Simulation summary

| compound | symmetry | method | theoretical density [g/cc] | energy relative to competing phases [meV atom⁻¹] | cohesive energy per atom [eV/atom] | electronic DOS g(EF) [per eV per atom] |
|---|---|---|---|---|---|---|
| Ir3La3O11 | Pn-3 | r2SCAN meta-GGA | 9.05 | -14 | 5.99 | 0.19 |